Simulation summary

With PBE0-D3(BJ), we obtain for gaseous Cu(EtCp)2 a dipole moment of 0.77 D, a HOMO energy level of -5.38 eV, a computed HOMO/LUMO gap, ΔEH-L of 2.56 eV, a zero-point correction of 731.1 kJ/mol, a S°(298 K) of 531 J/(mol K) and a harmonic wavenumber of the strongest infrared band of 3125 cm⁻¹.
Calculations on the gas-phase reaction InMe2(OiPr) + HF → InMeF(OiPr) + CH4 with PBE0-D3(BJ) (remark: not checked against measurements) yield a ΔH_rxn at 298 K of -90.6 kJ/mol and a reaction entropy at 298 K and 1 bar of -19 J/(mol K).
Calculations on an unsupported 3-cation-layer ZrO2 (111) slab cleaved from the monoclinic P21/c phase (clean surface) with HSE06 on r2SCAN+rVV10 geometries (remark: not checked against measurements; the k-mesh can miss a band edge) yield an ionization energy averaged over both surfaces of 7.76 eV, an electron affinity E_vac − EC (avg. of both sides) of 2.45 eV and a computed energy band gap (counting any surface states) of 5.31 eV.
With a collision-limit estimate on r2SCAN-D4//PBE0-D3(BJ), we obtain for the gas-phase reaction GaMe2(NHiPr) → GaMe2 + NHiPr (remark: not checked against measurements) an upper limit of log10 k∞ (k∞ in s⁻¹) at 200 °C of -17.9, an upper limit of log10 k∞ (k∞ in s⁻¹) at 300 °C of -11.3 and an upper limit of log10 k∞ (k∞ in s⁻¹) at 400 °C of -6.6.
With HSE06 on r2SCAN geometries, we obtain for an O atom (bonded to 4 In; 2.95 Å from the defect) at an O vacancy holding one H (charge +1; as H on metal; the missing O was bonded to 4 In and 1 Zn; nearest metals Zn at 1.9 Å, In at 2.4 Å, In at 2.6 Å, In at 2.8 Å and In at 2.8 Å) in amorphous In-Zn-O with In:Zn = 5:1 (remark: such values missed their lab check; a learned potential made the glass) a C_Q (e²qQ/h) of ¹⁷O of -1.79 MHz.
With GGA-PBEsol, we obtain for the band of the antisymmetric N-C stretch of CH3 bonded to N (mixed with the rock of CH3 bonded to N; skeletal bend at Si bonded to two C, N and O; one mode per cell) at the reacting site after the step O-H* + SiMe2(NMe2)2 → O-SiMe2(NMe2)* + HNMe2 on SiO2(101) (α-cristobalite, 4.9 single silanols/nm²) (1.6 nm² supercell) (remark: such values missed their lab check in r2SCAN+rVV10; the product may have lower forms) a band position (harmonic approximation) of 1137 cm⁻¹.
With LAK ΔSCF on r2SCAN geometries, we obtain for an O atom (neighbours Ga at 1.86 Å (which has 4 O), Zn at 1.99 Å (4 O), Zn at 2.00 Å (4 O), Zn at 2.09 Å (4 O)) in amorphous Ga-Zn oxide (Ga:Zn = 2:1) (defect-free, quenched sample 1) (remark: not checked against measurements; a learned potential made the glass) an O 1s binding energy relative to the average for oxygen in the defect-free film of -0.01 eV.
With r2SCAN meta-GGA, we obtain for an In atom (neighbours O at 2.05, 2.09, 2.19 and 2.20 Å; nearest metal Zn at 3.05 Å; 4.39 Å from the defect) at an O vacancy (charge +1; the missing O was bonded to 2 In, 1 Ga and 1 Zn; nearest metals Zn at 2.2 Å, In at 2.2 Å, In at 2.4 Å, Ga at 2.8 Å and Zn at 3.2 Å) in amorphous InGaZnO4 (remark: not checked against measurements; a learned potential made the glass; it may ionize in a larger cell; this method's Ga and In couplings were 30 to 70% too small in two measured radicals; the isotropic part lacks core polarization; this form is never the stable one in HSE06) a ¹¹⁵In isotropic hyperfine coupling constant of 153 MHz, a smallest-magnitude eigenvalue of the In-115 hyperfine matrix of 150 MHz, a principal ¹¹⁵In hyperfine coupling constant of intermediate magnitude of 151 MHz and a ¹¹⁵In A-tensor principal value (largest by absolute value) of 159 MHz.